Simulation summary

a-In-Zn-O (cation ratio In:Zn = 2:1), O atom (bonded to 3 In and 1 Zn; 3.24 Å from the defect) at an O vacancy (charge 0; the missing O was bonded to 3 In; nearest metals In at 1.6 Å, In at 2.0 Å, In at 2.3 Å, In at 3.6 Å and In at 3.6 Å) by r2SCAN (remark: such values missed their lab check; a learned potential made the glass; it may ionize in a larger cell) -> ¹⁷O quadrupolar coupling constant C_Q -2.77 MHz, electric field gradient asymmetry parameter 0.73
water attack facilitated by HF(aq) on the SiN_x model cluster Si(NH2)2(OH)-NHSiH3 with rupture of the Si–N bond, explicit solvation by 3 further H2O, 1 mol dm⁻³ etchant, by an associative mechanism by ωB97M-V/SMD//B3LYP-D4 (remark: this method missed its lab check; the change with temperature is unreliable; probably overstates the barrier, as another protonated group would leave first; ωB97M-V's Si-N barriers are far below those from measured etch rates) -> largest free energy barrier at 80 °C measured from the reactants or any preceding on- or off-pathway minimum 59.2 kJ mol⁻¹, log10(k_Eyring/s⁻¹) per bond at 80 °C with 1 mol/L etchant 4.1
clean TiN(100), reaction Hf(MeCp)2Me(OMe) → C14H19HfO* + H* (by C-H scission, with the H going to the surface's N; Hf(MeCp)2Me(OMe) = methoxo(methyl)bis(methylcyclopentadienyl)hafnium), in-plane cell area 1.16 nm² by optB88-vdW//r²SCAN+rVV10 (remark: not checked against measurements) -> reaction energy before product desorption, relative to the separated reactants -0.42 eV
Al_Ni substitutional defect at the coincidence-site interface of NiAl(110) and Ta-terminated WC-structured TaN(0001), TaN strained 1.5% and -0.6% to fit a 13:20 surface-cell match at 16.1°, antisite density one per 1.51 nm² by RPBE (remark: the same calculation in r2SCAN missed its lab check; an idealized interface, with no sites tried inside the TaN; the conductor would break within itself first) -> Rice–Wang ΔW per antisite atom segregated to the TaN fracture surface (negative if embrittling) 0.06 eV
pristine tungsten (110) substrate, C atom (in C4F3; bonded to 2 C, and to 3 W of the surface) of reacted hexafluorobutadiene (split into 3 × F (on W) and C4F3 (on W)), surface coverage 0.88 nm⁻² by r²SCAN+rVV10 (remark: other products may be lower) -> smallest bond length d(C–C) 1.44 Å, largest bond length d(C–C) 1.46 Å, shortest C–W_surf bond distance 2.16 Å, max. C-W bond length (adsorbate-substrate) 2.28 Å, height above the topmost non-hydrogen atom of the adsorbate-free surface 1.4 Å
substitutional N at the O site in a-InGaZnO with In:Ga:Zn = 1:1:4, O site originally coordinated by two Zn at 1.97 and 1.97 Å and two In at 2.08 and 2.48 Å by HSE06 (relaxed in HSE06) (remark: a learned potential made the glass; not checked against measurements, and a related check on crystals missed; one site in one model) -> charge-state transition level (1+/0) under the CBM 0.55 eV, charge-state transition level (0/1-) under the CBM 0.88 eV, charge-state transition level (1+/1-) referenced to the VBM 1.71 eV, charge-state transition level (1+/0) referenced to the VBM 1.88 eV, charge-state transition level (0/1-) referenced to the VBM 1.54 eV
the reaction RuI2* → RuI* + I* on Ru/Si-terminated CsCl-type RuSi(110) by r²SCAN+rVV10//rev-vdW-DF2 (remark: the same calculation in rev-vdW-DF2 missed its lab check) -> Ea from the adsorbed reactant 0.55 eV
a-In-Zn-O (cation ratio In:Zn = 1:2), Zn atom (bonded to 4 O; 2.54 Å from the defect) at an O vacancy (charge +2; the missing O was bonded to 1 In and 3 Zn; nearest metals In at 2.3 Å, Zn at 2.4 Å, Zn at 2.5 Å, Zn at 2.7 Å and Zn at 3.3 Å) by LAK on r²SCAN geometries (remark: such values missed their lab check; a learned potential made the glass) -> ⁶⁷Zn C_Q 32.4 MHz
a-InGaZnO4 cooled at a rate of 270 × 10¹² K/s, O atom (bonded to 1 In, 1 Ga and 2 Zn; 2.97 Å from the defect) at an O vacancy holding two H (charge 0; as two H on metals; the missing O was bonded to 1 In, 1 Ga and 2 Zn; nearest metals Ga at 1.9 Å, Zn at 2.1 Å, Zn at 3.1 Å, In at 3.3 Å and In at 3.4 Å) by r2SCAN (remark: such values missed their lab check; a learned potential made the glass; includes a lasting rearrangement of the glass; the sign means little, as η is near 1) -> ¹⁷O quadrupolar coupling constant C_Q 3.71 MHz, electric field gradient asymmetry parameter 0.98
clean (0001) surface of ruthenium, bis(acetylacetonato)dicarbonylruthenium adsorbed, in-plane cell area 1.57 nm² by r²SCAN+rVV10 (remark: the adsorbed molecule has a nearly broken bond) -> energy of molecular adsorption, with negative values meaning bound -4.32 eV
gas-phase dissociative electron attachment e⁻ + BEt2Cl → BEt2⁻ + Cl by ωB97M-V//ωB97X-D3(BJ) (remark: not checked against measurements) -> reaction threshold energy from thermochemistry at 0 K 5.17 eV
clean RuAl(110), B atom (in BCl2; bonded to 2 Cl, and to 2 Ru of the surface) of reacted BCl3 (split into BCl2 (on Ru) and Cl (on Al and Ru)), surface coverage 1.00 nm⁻² by PBEsol ΔSCF on r²SCAN+rVV10 geometries (remark: not checked against measurements; other products may be lower) -> EB(B 1s) + Φ(adsorbate-free surface) − EB(B 1s of B bonded to 3 Cl in gas-phase BCl3) -4.34 eV
OH-terminated a-WO3 (4.1 OH/nm²) as a model for tungsten native oxide, reaction Hf(MeCp)2Me2 → Hf(MeCp)2Me* + Me* (Hf(MeCp)2Me2 = dimethylbis(methylcyclopentadienyl)hafnium), in-plane cell area 1.46 nm² by HSE06-D3(BJ)//r²SCAN+rVV10 (remark: not checked against measurements; one patch of a glass that a learned potential made) -> reaction energy before product desorption, relative to the separated reactants -1.37 eV
Si0.5Ge0.5(100)-(2×1), with one H on each dimer atom, surface Si atom (bonded to Si and 2 Ge, and to Si of the adsorbate; 0.1 Å below the adsorbate-free surface's top heavy atom) beside the adsorbed product of the step Si-H* + SiH2Cl2 → Si-SiH2Cl* + HCl, coverage 0.82 per nm² by r²SCAN on r²SCAN+rVV10 geometries (remark: one random arrangement of the alloy; the product may have lower forms) -> Si Bader charge (ground state) 0.27 e, Bader atomic charge q(Si) in the core-hole final state, hole charge counted -1.09 e
amorphous multicomponent oxide with In, Ga and Zn cations in a mole ratio of 5:1:6, In atom (bonded to 5 O; 3.52 Å from the defect) at an O vacancy holding one H (charge -1; as H on metal; the missing O was bonded to 1 In, 1 Ga and 1 Zn; nearest metals Ga at 1.6 Å, In at 2.2 Å, Zn at 2.9 Å, In at 3.3 Å and In at 3.5 Å) by r2SCAN (remark: not checked against measurements; a learned potential made the glass; it may ionize in a larger cell; metals trap two of the electrons, and in HSE06 such forms are almost never as stable as charge +1; without the cell's charged background, about 0.2 eV higher per unit of positive charge; with the core hole its sign may differ) -> In 1s binding energy shift without final-state effects, relative to the In average in the defect-free film -0.01 eV, initial-state In 1s core-level binding energy shift relative to the same atom in the defect-free structure 0.04 eV
gaseous NbCl3(NCO), name: trichloro(isocyanato)niobium by ωB97M-V//ωB97X-D3(BJ) (remark: not checked against measurements) -> EA_ad 2.70 eV
NH2/NH-terminated amorphous Si3N4 (4.3 NH2/nm², 4.3 NH/nm²), reaction N-H* + SiH3(NiPr2) → N-SiH2(NiPr2)* + H2 (SiH3(NiPr2) = (diisopropylamino)silane), in-plane cell area 1.16 nm² by ωB97M-V//r²SCAN+rVV10 (remark: r2SCAN+rVV10 missed its lab check on barriers; a lower path may exist; its edge-sharing tetrahedra may be unusually reactive; one patch of a glass that a learned potential made; the slab has a lower form) -> activation barrier from the adsorbed state 1.56 eV, transition-state energy referenced to the reactants at infinite separation 0.78 eV
HfI4/a-SiO2 (2.1 OSiMe3 nm⁻², 2.1 OH nm⁻²), adsorbed as the whole molecule, 0.69 per square nanometre by RPBE-D3//r²SCAN+rVV10 (remark: not checked against measurements; distant slab atoms move, so it may depend on the cell's size; one small patch, and a learned potential made the glass; the surface is metastable, as it has a lower form) -> adsorption energy E_ads (negative = exothermic) -0.90 eV
amorphous Ga-Zn oxide (Ga:Zn = 1:1), Ga atom (bonded to 4 O; 3.07 Å from the defect) at an O vacancy holding one H (charge +1; as H on metal; the missing O was bonded to 2 Ga and 2 Zn; nearest metals Zn at 1.6 Å, Zn at 1.9 Å, Ga at 3.1 Å, Zn at 3.1 Å and Ga at 3.2 Å) by r2SCAN (remark: not checked against measurements; a learned potential made the glass; includes a lasting rearrangement of the glass; without the cell's charged background, about 0.2 eV higher per unit of positive charge; with the core hole its sign may differ) -> Ga 1s binding energy shift without final-state effects, relative to the Ga average in the defect-free film 0.27 eV, initial-state Ga 1s core-level binding energy shift relative to the same atom in the defect-free structure 0.26 eV
the first intermediate in the aqueous cleavage of the Si-N bond of Si(NH2)2F-NHSiH3 (a cluster model of silicon nitride) by water (helped by HF), 3 further explicit waters, etchant at 1 mol/L, associative path; at this point: adduct by ωB97M-V/SMD//B3LYP-D4 -> Wiberg bond index (WBI) for the Si-N bond to the departing group 0.78, q_IAO(central Si) 1.81 e, IAO atomic charge on the departing N atom -1.18 e, new-bond Si–O Wiberg index 0.44
amorphous multicomponent oxide with In, Ga and Zn cations in a mole ratio of 2:1:1, In atom (with a share of the trapped electrons; neighbours O at 2.17 and 2.23 Å; nearest metal Ga at 3.01 Å; 3.64 Å from the defect) at an O vacancy holding one H (charge -1; as H on metal; the missing O was bonded to 1 In and 2 Ga; nearest metals Ga at 1.8 Å, In at 2.1 Å, Ga at 2.7 Å, In at 3.2 Å and Zn at 3.3 Å) by r²SCAN ΔSCF (remark: not checked against measurements; a learned potential made the glass; it may ionize in a larger cell; metals trap two of the electrons, and in HSE06 such forms are almost never as stable as charge +1; includes a lasting rearrangement of the glass; without the cell's charged background, about 0.2 eV higher per unit of positive charge) -> In 3d binding energy relative to the average for indium in the defect-free film -0.81 eV
2H-MoSe2 (P63/mmc) with N on 2.08% of the Se sites (6.7×10²⁰ cm⁻³), bulk layered crystal, periodic array of neutral dopants, at the undoped r2SCAN+rVV10 lattice, no spin-orbit coupling by TASK on r²SCAN+rVV10 geometries (remark: not checked against measurements; its carriers are neither clearly free nor bound) -> ΔE on doping of the lowest split CBM level (minority spin) -0.034 eV, minority-spin CB edge spectral weight in the lowest split component 16 %, ΔE on doping, 2nd-lowest split CBM level (minority spin) 0.055 eV, minority-spin spectral weight carried by the second-lowest level arising from the splitting of the conduction band minimum (CBM) 55 %, shift on doping of the third-lowest level into which the conduction band edge splits (minority spin) 0.127 eV, spectral weight of the third-lowest level into which the conduction band edge splits (minority spin) 13 %
HNMe2 adsorbed on Si(111), with one H on each top Si atom, adsorbed as the whole molecule, 0.87 per square nanometre by CCSD(T)-corrected RPA+rSE//r²SCAN+rVV10 (remark: not checked against measurements) -> adsorption energy E_ads (negative = exothermic) -0.27 eV
isolated slab with 6 metal-atom layers built from bulk ferroelectric Pca21 ZrO2 in the (010) orientation, 27 Å² surface cell with 1 × (3 O removed, 2 N substituted in) on each side, polar along [001] by one-shot HSE06 on r²SCAN+rVV10 orbitals and geometries (remark: not checked against measurements) -> γ_surf (mean of both faces, relative to the crystal and free NH3 and H2O at 0 K) 4.42 J m⁻², E_rel w.r.t. bulk monoclinic P21/c, NH3(g) and H2O(g) at 0 K 1296.1 meV per cation, parent-crystal ΔE vs. bulk monoclinic (P21/c) 62.4 meV per cation, substitution energy relative to the bare film per 3 O replaced with 2 N, with NH3 as reactant and H2O as product (negative if favourable) 4.477 eV, ionization energy shift with respect to the bare film (referenced to the bulk band edge, average of both faces) -1.63 eV
halite-structured GaN with a cation-site Ca occupancy of 12.5% and compensating nitrogen vacancies making up 4.17% of the N sublattice, zero stress, one Ga42Ca6N46 special quasirandom structure (SQS) by r²SCAN+rVV10 -> Bader charge of Ga (average) 1.64 e, Bader charge of Ca (average) 1.47 e, Bader charge of N (average) -1.69 e
loss of one H atom from adsorbed CH3CCH2 to the Co(0001) surface, leaving CH2CCH2* and H* by harmonic transition-state theory on RPBE//rev-vdW-DF2 -> base-10 logarithm of the forward reaction rate constant in s⁻¹ at 200 °C 6.6, base-10 logarithm of the forward reaction rate constant in s⁻¹ at 300 °C 7.7, base-10 logarithm of the forward reaction rate constant in s⁻¹ at 400 °C 8.5
single Rh adatom at a B-type step on Rh(111) with 50% Mn in the edge row, at every other site by r²SCAN+rVV10 (remark: the adatom is metastable, as it's lower once it enters or rearranges the surface; the added element's arrangement is assumed) -> relative energy of the lower-edge step site (terrace = 0) -0.862 eV
defect complex of an oxygen vacancy and an added nitrogen atom near the a-Al2O3/a-In3GaZn2O8 heterointerface, 2.6 Å into the a-In3GaZn2O8 from interface 1 by HSE06 (remark: one site in one model; not checked against measurements) -> E_bind of N (isolated-atom reference, positive = stable against loss of the atom), same charge +1 with and without the atom 2.52 eV, E_bind of N (isolated-atom reference, positive = stable against loss of the atom), same charge 0 with and without the atom 3.48 eV
clean (110) surface of molybdenum, reaction Mo(NtBu)2(NMe2)2 → Mo(NtBu)2(NMe2)* + NMe2* (Mo(NtBu)2(NMe2)2 = bis(tert-butylimido)bis(dimethylamido)molybdenum) at a full inhibitor layer of acetylacetone (enol) (bound by Hacac → C5H7O2* + ½ H2; 3.3 per nm²), A = 1.54 nm², P = 10 Pa by transition-state theory on r²SCAN+rVV10 (remark: not checked against measurements; from a constrained structure, not a true saddle; the final products' energy is unknown; with estimated vibrations) -> log10 of the net rate per site in s⁻¹ at 150 °C, for this reaction in the absence of competing ones -61.4, log10 of the net rate per site in s⁻¹ at 250 °C, for this reaction in the absence of competing ones -51.1, log10 of the net rate per site in s⁻¹ at 350 °C, for this reaction in the absence of competing ones -44.1
NiSi2 in Fm-3m, Ag on Ni's site by PBEsol (remark: not checked against measurements) -> V_rel 14.3 Å^3, dE_f/dε for biaxial strain in the (001) plane, tension positive -82 meV/%, dE_f/dε (uniaxial stress ∥ [100], tensile ε > 0) -24 meV/%
gas-phase reaction SnCl3 → SnCl2 + Cl by r²SCAN-D4//PBE0-D3(BJ) -> bond dissociation enthalpy, ΔH_298 199.4 kJ mol⁻¹
amorphous multicomponent oxide with In, Ga and Zn cations in a mole ratio of 3:1:2, O atom (bonded to 2 In and 1 Zn; to 2 In and 2 Zn without the defect; 3.55 Å from the defect) at an O vacancy (charge +2; the missing O was bonded to 1 In and 2 Zn; nearest metals Zn at 2.2 Å, In at 2.6 Å, Zn at 2.9 Å, Zn at 3.2 Å and In at 3.2 Å) by LAK on r²SCAN geometries (remark: such values missed their lab check; a learned potential made the glass; the sign means little, as η is near 1) -> ¹⁷O quadrupolar coupling constant C_Q -2.50 MHz